{"compound": "SiGeC4N8", "space_group": "P-43m", "method": "DD-RSH-CAM", "remark": "doubtful: the step to a band edge, which was taken from another method's bands, may not hold here", "calculated band gap [eV]": 7.71}
{"compound": "Zr2Sn3S7Se3", "space_group": "Cm", "method": "TM", "hole mass (harmonic mean over directions) [m_e]": 0.714}
{"compound": "TaNbCl6Br2", "space_group": "C2", "method": "rev-vdW-DF2", "bulk modulus [GPa]": 18}
{"compound": "CaRh6As4", "space_group": "P-6m2", "method": "MS0", "density of states within about 0.4 eV of the Fermi level [states/eV per atom]": 0.451}
{"compound": "WMoPd4", "space_group": "P4/mmm", "system": "point defect Ta_W, site fraction 1/9", "method": "MACE-MPA-0 (machine-learned potential)", "substitution energy [eV]": -0.92}
{"compound": "Hf6ZrCN6", "space_group": "R3m", "system": "point defect V_N[0] (site 3 of 6), 56-atom supercell, elemental reference states", "method": "rev-vdW-DF2", "remark": "doubtful: it includes the strain energy of another functional's geometry", "defect formation energy [eV]": 3.93}
{"compound": "Zr2TiS6", "system": "point defect V_S[0] (next to 1 Ti and 2 Zr) in a sheet, 27-atom supercell, elemental reference states", "method": "r2SCAN", "remark": "doubtful", "defect formation energy [eV]": 2.78}
{"compound": "Sc3Ru2Co", "space_group": "C2/m", "system": "point defect Mo_Ru, site fraction 1/8", "method": "r2SCAN", "density of states within about 0.4 eV of the Fermi level [states/eV per atom]": 0.639}
{"compound": "LiZn2GaSe4", "space_group": "I-42m", "system": "Ti substituting for Ga, 1 in 4", "method": "r2SCAN+D3(BJ)", "net spin moment of the cell [μB]": 1, "largest spin moment on one atom [μB]": 0.858}
{"compound": "FeNi4Al", "space_group": "C2/m", "system": "(100)-oriented surface, 3.8 Å slab", "method": "r2SCAN", "remark": "doubtful: it includes the strain energy of another functional's geometry", "surface energy [J/m²]": 2.41}
{"compound": "tetragonal BaNi2P4", "method": "PBEsol", "volume [Å³ per atom]": 17.2}
{"compound": "W2Mo8Cr", "space_group": "C2/m", "system": "(100)-oriented surface, 22.9 Å slab", "method": "HSE06", "calculated band gap [eV]": 0.00}